formula  functional  result
Pnma GeSe(100) on R-3m Th3N4(0001)  r²SCAN+rVV10 with HSE06 band edges  valence band lineup (film measured from the substrate) 0.489 eV; conduction band lineup (film measured from the substrate) -0.414 eV
ZrSe₃(001)/HfO₂(010) [Pbca] heterostructure  r²SCAN+rVV10 with HSE06 band edges  valence band lineup (film measured from the substrate) 2.28 eV; conduction band lineup (film measured from the substrate) -2.78 eV
Zr₃N₄(100)/ZnO(101̄0) heterostructure  r²SCAN+rVV10 with HSE06 band edges  valence band lineup (film measured from the substrate) 1.13 eV; conduction band lineup (film measured from the substrate) 0.564 eV
CdZnTe₂(100) [zincblende (110)]/BaMg₂P₂(101̄1) heterostructure  r²SCAN+rVV10 with HSE06 band edges  valence band lineup (film measured from the substrate) 0.608 eV; conduction band lineup (film measured from the substrate) 0.381 eV
CuRhO₂(011̄2)/monoclinic Ga₂O₃(100) heterostructure  r²SCAN+rVV10 with HSE06 band edges  valence band lineup (film measured from the substrate) 2.28 eV; conduction band lineup (film measured from the substrate) 0.400 eV
Cmc21 SrBi2Ta2O9(100) on I-4 Cu2ZnSnS4(001), fit 3  r²SCAN+rVV10 with HSE06 band edges  valence band lineup (film measured from the substrate) -2.38 eV; conduction band lineup (film measured from the substrate) 0.0232 eV
Ba₂BiSbO₆(112̄0)/CuInSe₂(110) heterostructure  r²SCAN+rVV10 with HSE06 band edges  valence band lineup (film measured from the substrate) -1.10 eV; conduction band lineup (film measured from the substrate) 0.864 eV
P-43m Cu3TaS4(100) on Fm-3m CdO(100)  r²SCAN+rVV10 with HSE06 band edges  valence band lineup (film measured from the substrate) 0.147 eV; conduction band lineup (film measured from the substrate) 2.12 eV
LiNbO₃(112̄0)/TiO₂(100) [P4₂/mnm] heterostructure  r²SCAN+rVV10 with HSE06 band edges  valence band lineup (film measured from the substrate) -1.04 eV; conduction band lineup (film measured from the substrate) 0.620 eV
P42/mnm CoF2(100) on P42/mnm SnO2(100)  r²SCAN+rVV10 with HSE06 band edges  valence band lineup (film measured from the substrate) 1.05 eV; conduction band lineup (film measured from the substrate) 3.17 eV
RbLuS₂(0001)/ε-GaSe(0001) heterostructure  r²SCAN+rVV10 with HSE06 band edges  valence band lineup (film measured from the substrate) 1.15 eV; conduction band lineup (film measured from the substrate) 2.61 eV
Sr₂B₂O₅(101)/TaON(100) heterostructure  r²SCAN+rVV10 with HSE06 band edges  valence band lineup (film measured from the substrate) 1.68 eV; conduction band lineup (film measured from the substrate) 4.77 eV
AgLaOS(001)/TiO₂(100) [P4₂/mnm] heterostructure  r²SCAN+rVV10 with HSE06 band edges  valence band lineup (film measured from the substrate) 2.74 eV; conduction band lineup (film measured from the substrate) 1.76 eV
rhombohedral Ga₂O₃(101̄1)/Rb₂PtC₂(112̄0) heterostructure, lattice match 2  r²SCAN+rVV10 with HSE06 band edges  valence band lineup (film measured from the substrate) -3.61 eV; conduction band lineup (film measured from the substrate) -0.467 eV
P63/mmc YCuO2(11-20) on Pmc21 AlInN2(010) [wurtzite (10-10)]  r²SCAN+rVV10 with HSE06 band edges  valence band lineup (film measured from the substrate) 0.0366 eV; conduction band lineup (film measured from the substrate) 1.45 eV
Ge₄As₂Te₇(0001)/InP(111)A heterostructure, lattice match 2  r²SCAN+rVV10 with HSE06 band edges  valence band lineup (film measured from the substrate) 0.158 eV